Computed values

chd* → cyclo[CH₂CHCHCHCHCH]* + H* on the (0001) facet of Ru precovered with 7.9 CO per square nanometre, 1.02 nm² cell, chd: 1,3-cyclohexadiene; harmonic transition-state theory on rev-vdW-DF2 (remark: this method missed its lab check on clean surfaces' barriers; any barrier to entering the layer is left out; may be too fast, as any rise to the separated fragments isn't counted); log10 γ (reaction probability per gas-phase collision with the surface, no blocking by the layer, 300 °C) 0.0